| crystal | symmetry | case | theory | remark | result |
|---|---|---|---|---|---|
| elemental silicon | - | substitutional Se impurity next to a substitutional Zn impurity, overall spin moment 1 μB when the defect charge is +1, 0 μB when it is 0 | DD-r2SCAN + one-dimensional multiphonon theory with HSE06 coupling | from an extrapolated curve; such values missed their lab check badly, and real capture can be far faster | direct multiphonon capture cross-section at 300 K (hole capture at charge 0) 1.9e-14 cm² |
| bare NiSi(010), in the setting Pnma, whose b is the shortest axis | - | F atom (bonded to Ta, and to Ni of the surface) of intact adsorbed TaF5, coverage 0.89 per nm² | r2SCAN on r2SCAN+rVV10 geometries | the thin slab distorts; the surface is metastable, as it has a lower form; partly dissociated, with a bond stretched by over 18%; at best metastable, as a reacted form is lower | Bader charge of F (ground state) -0.68 e; Bader charge of F (with the core hole, counting its charge) -0.02 e; adsorbate's gain of Bader electrons with the core hole (which overstates the charge transfer) 0.60 |
| pentatitanium trisilicide | P6_3/mcm | vacancy-assisted Ir migration, at a Ti lattice site with a paired Ti vacancy, rich limits bounded by the pure elements or by spontaneously forming vacancies, no competing compounds included | DFT (r2SCAN) | this method missed its lab check; diffusion in real samples may be far faster | activation energy of diffusion with equilibrium vacancies (Ti-rich) 5.57 eV; activation energy of diffusion with equilibrium vacancies (Si-rich) 4.27 eV |
| amorphous In-Zn-O with In:Zn = 2:1 | - | Zn atom (bonded to 4 O; to 5 O without the defect; 2.73 Å from the defect) at an O vacancy (charge +2; the missing O was bonded to 3 In and 1 Zn; nearest metals In at 2.3 Å, In at 2.3 Å, In at 2.6 Å, Zn at 2.7 Å and In at 3.3 Å) | DFT (r2SCAN) | such values missed their lab check; a learned potential made the glass; includes a lasting rearrangement of the glass | quadrupole coupling C_Q of ⁶⁷Zn 30.5 MHz; field-gradient asymmetry η 0.23 |